| formula | symmetry | system | theory | remark | result |
|---|---|---|---|---|---|
| VN | P-6m2, no. 187 | point defect Cr(V) | PBEsol on r2SCAN geometries | not checked against measurements | solution energy (against bulk Cr and bulk V) 0.98 eV |
| monoclinic ZrO2 | P21/c | Nb on Zr's site next to Sr on Zr's site, charge -2, spin 1/2, about C1 symmetry, nucleus: Zr with 7 O at 2.06 to 2.27 Å, 3.41 Å from the atom with the most spin | HSE | not checked against measurements | quadrupole coupling eQVzz/h of ⁹¹Zr -23.5 MHz; field-gradient asymmetry η 0.10 |